HSE06@PBE predicts that a Ta atom occupying a Nb lattice site in NbAu3Se3S (R3m) (sublattice concentration 1/4) has a calculated maximum gap around the Fermi energy of 1.139 eV and a calculated gap between the highest occupied and lowest unoccupied levels of 1.139 eV.